Calculated properties

## Ti2NbMoAl12 (Pmmm)
PBEsol results
density of electronic states g(E) within roughly 0.4 eV on either side of the Fermi level: 0.301 states/eV per atom

## SnZnSe2 (P4mm), at 2 GPa
LDA results
density of electronic states g(E) within roughly 0.4 eV on either side of the Fermi level: 0.269 states/eV per atom

## Pd<sub>4</sub>SiGe<sub>3</sub> (P2<sub>1</sub>/m), pressure: 12 GPa
LDA results
density of electronic states g(E) within roughly 0.4 eV on either side of the Fermi level: 0.260 states/eV per atom

## palladium diselenide (Pa-3), -2.4% strain applied along the [110] axis
PBEsol results
density of electronic states g(E) within roughly 0.4 eV on either side of the Fermi level: 0.578 states/eV per atom
energy difference ΔE with respect to the unstrained lattice: 2.472 meV atom⁻¹
σ (uniaxial, tension positive): -1.709 GPa

## Nb<sub>7</sub>HfN<sub>8</sub> (Cmmm)
PBEsol results
density of electronic states g(E) within roughly 0.4 eV on either side of the Fermi level: 0.435 states/eV per atom

## η-Zn<sub>2</sub>Mg (P6<sub>3</sub>/mmc)
PBEsol results
remark: doubtful
density of electronic states g(E) within roughly 0.4 eV on either side of the Fermi level: 0.264 states/eV per atom

## Cr<sub>2</sub>As (P4/nmm), (001) biaxial strain, ε<sub>∥</sub> = +2%, ε<sub>⊥</sub> = 0
PBEsol results
remark: doubtful
density of electronic states g(E) within roughly 0.4 eV on either side of the Fermi level: 0.941 states/eV per atom
maximum spin magnetic moment on a single atom: 1.931 Bohr magnetons
observed: unstrained Cr2As (Cu2Sb type, P4/nmm): ordered moment = 1.34 μB (for Cr, M(II) site)

## hollandite-type Ru<sub>4</sub>KO<sub>8</sub>, +1% strain applied along the [001] axis
PBE results
density of electronic states g(E) within roughly 0.4 eV on either side of the Fermi level: 0.673 states/eV per atom
energy difference ΔE with respect to the unstrained lattice: 1.080 meV atom⁻¹
σ (uniaxial, tension positive): 3.280 GPa

## YNbSe2Te2 (P-6m2)
LDA results
density of electronic states g(E) within roughly 0.4 eV on either side of the Fermi level: 0.853 states/eV per atom

## SnInAg<sub>9</sub>Sb (P4mm)
LDA results
density of electronic states g(E) within roughly 0.4 eV on either side of the Fermi level: 0.317 states/eV per atom

## VTiNb<sub>2</sub>O<sub>8</sub> (Cm), -0.75% strain applied along the [001] axis
LDA results
density of electronic states g(E) within roughly 0.4 eV on either side of the Fermi level: 0.440 states/eV per atom
electron spin polarization in an energy window around E<sub>F</sub>: 45.30 %
maximum spin magnetic moment on a single atom: 1.211 Bohr magnetons
energy difference ΔE with respect to the unstrained lattice: 0.417 meV atom⁻¹
σ (uniaxial, tension positive): -1.371 GPa

## Co<sub>6</sub>LiP<sub>4</sub> (P-6m2), (11-20) biaxial strain, ε<sub>∥</sub> = -3%, ε<sub>⊥</sub> = 0
PBE results
density of electronic states g(E) within roughly 0.4 eV on either side of the Fermi level: 0.546 states/eV per atom
mean in-plane stress (negative in compression): -16.30 GPa

## Ti5Si3 (P63/mcm)
PBE results
density of electronic states g(E) within roughly 0.4 eV on either side of the Fermi level: 0.686 states/eV per atom

## Nb<sub>5</sub>ZrCN<sub>5</sub> (P3m1), pressure: 8 GPa
revTPSS results
density of electronic states g(E) within roughly 0.4 eV on either side of the Fermi level: 0.401 states/eV per atom

## In<sub>9</sub>ScLu<sub>2</sub> (P-3m1), ε<sub>biax</sub> = -2.4% in the (11-20) plane
WC results
density of electronic states g(E) within roughly 0.4 eV on either side of the Fermi level: 0.438 states/eV per atom

## NiCo<sub>3</sub>Si<sub>8</sub> (C2/m), +1% strain applied along the [010] axis
r2SCAN+rVV10 results
density of electronic states g(E) within roughly 0.4 eV on either side of the Fermi level: 0.264 states/eV per atom

## MgVPCl (P4/mmm), -2.25% biaxial strain in the (001) plane
LDA (VWN) results
remark: doubtful
density of electronic states g(E) within roughly 0.4 eV on either side of the Fermi level: 0.701 states/eV per atom

## RhRu<sub>5</sub> (P-3m1), ε<sub>biax</sub> = +2.4% in the (0001) plane
PBE+SOC results
density of electronic states g(E) within roughly 0.4 eV on either side of the Fermi level: 0.991 states/eV per atom

## Pb3HfNb2O9 (Cmmm)
PBEsol results
density of electronic states g(E) within roughly 0.4 eV on either side of the Fermi level: 0.307 states/eV per atom

## InB2As3 (P-6m2), at 4 GPa
PBEsol+D3 results
density of electronic states g(E) within roughly 0.4 eV on either side of the Fermi level: 0.288 states/eV per atom

## Na<sub>5</sub>In<sub>3</sub>O<sub>4</sub> (I4/mmm)
PBE+D3(BJ) results
density of electronic states g(E) within roughly 0.4 eV on either side of the Fermi level: 0.360 states/eV per atom

## AlZrTaC3 (C2)
LDA results
density of electronic states g(E) within roughly 0.4 eV on either side of the Fermi level: 0.190 states/eV per atom

## Bi1 Ge1 Sb1 Te4 (C2/m), -1% biaxial strain parallel to (001)
r²SCAN results
remark: doubtful: the average over energy may be far from the value at the Fermi level itself, and can even change the other way
density of electronic states g(E) within roughly 0.4 eV on either side of the Fermi level: 0.400 states/eV per atom

## LiPdGaCl6 (P-31c)
MS2 results
density of electronic states g(E) within roughly 0.4 eV on either side of the Fermi level: 0.490 states/eV per atom

## Ir<sub>3</sub>Ge<sub>7</sub> (Im-3m), +0.5% strain applied along the [001] axis
PBEsol results
density of electronic states g(E) within roughly 0.4 eV on either side of the Fermi level: 0.204 states/eV per atom
energy difference ΔE with respect to the unstrained lattice: 0.248 meV atom⁻¹
σ (uniaxial, tension positive): 1.171 GPa

## platinum monogermanide (P2<sub>1</sub>3)
rev-vdW-DF2 results
density of electronic states g(E) within roughly 0.4 eV on either side of the Fermi level: 0.305 states/eV per atom

## Al<sub>6</sub>CuRu<sub>5</sub> (Cmmm), -2.4% strain applied along the [001] axis
PBEsol results
density of electronic states g(E) within roughly 0.4 eV on either side of the Fermi level: 0.496 states/eV per atom
energy difference ΔE with respect to the unstrained lattice: 5.942 meV atom⁻¹
σ (uniaxial, tension positive): -6.220 GPa

## Al<sub>10</sub>Cu<sub>2</sub>Co<sub>2</sub>Ir (P4mm), (001) biaxial strain, ε<sub>∥</sub> = +3%, ε<sub>⊥</sub> = 0
LDA results
density of electronic states g(E) within roughly 0.4 eV on either side of the Fermi level: 0.456 states/eV per atom

## Ti5SnN6 (C2/m), +4.5% biaxial strain in the (001) plane
PBE results
density of electronic states g(E) within roughly 0.4 eV on either side of the Fermi level: 0.553 states/eV per atom
energy difference ΔE with respect to the unstrained lattice: 54.89 meV atom⁻¹
mean in-plane stress (negative in compression): 17.42 GPa

## W<sub>3</sub>NbSSe<sub>7</sub> (P3m1)
PBE+D3(BJ) results
remark: doubtful
density of electronic states g(E) within roughly 0.4 eV on either side of the Fermi level: 0.217 states/eV per atom

## elemental bismuth-I
PBE results
remark: doubtful
density of electronic states g(E) within roughly 0.4 eV on either side of the Fermi level: 0.161 states/eV per atom

## MgCr6Al2GaAs3 (P-6m2), -0.5% biaxial strain in the (0001) plane
PBE results
density of electronic states g(E) within roughly 0.4 eV on either side of the Fermi level: 0.705 states/eV per atom
energy difference ΔE with respect to the unstrained lattice: 0.848 meV atom⁻¹
mean in-plane stress (negative in compression): -1.843 GPa